antifluorite K2S by DFT (r2SCAN) → ΔEf -1.27 eV per atom [lab value: formation enthalpy = -367.8 kJ/mol (298 K)]
tetragonal Mn2B in I4/mcm, #140 by revTPSS → ΔEf -0.48 eV per atom [lab value: formation enthalpy = -91.6 kJ/mol (tetragonal, 298 K)]
Ca3Al2Si3O12 in Ia-3d by HSE06+D3 → ΔEf -3.27 eV per atom [lab value: formation enthalpy = -6643.1 kJ/mol (garnet (grossular), 298.15 K)]
BiMn2O5 in Pbam, #55 by DFT-PBEsol → ΔEf -1.63 eV per atom
LaOs4Sb12 in Im-3, #204 by PBE+D3 → ΔEf -0.21 eV per atom
1T-PtS2 by RPBE (remark: it relaxed far from the starting structure) → ΔEf -0.33 eV per atom [lab value: formation enthalpy = -108.8 kJ/mol, or -0.3759 eV/atom]
tetragonal CeC2 in I4/mmm, #139 by BEEF-vdW → ΔEf -0.22 eV per atom [lab value: formation enthalpy = -97.1 kJ/mol (tetragonal, 298 K)]
beta-CdP2 by r2SCAN+D4 → ΔEf -0.19 eV per atom
La5Ge3 in P6_3/mcm, #193 by PET-OMat (a learned potential that was trained on PBE), at its own relaxed structure and not DFT's → ΔEf -0.70 eV per atom
α-ThC2 in C2/c, #15 by r2SCAN+D4 → ΔEf -0.40 eV per atom [lab value: formation enthalpy = -117.2 kJ/mol (monoclinic, 298 K)]
apatite Ca5(PO4)3F by hybrid DFT (HSE06) → ΔEf -3.12 eV per atom [lab value: formation enthalpy = -13744 kJ/mol for Ca10(PO4)6F2, or -3.3916 eV/atom (fluoroapatite, single crystal, 298 K)]
B1 YN by vdW-DF-cx → ΔEf -1.93 eV per atom [lab value: formation enthalpy = -71.5 kcal/mol (fcc, 298 K)]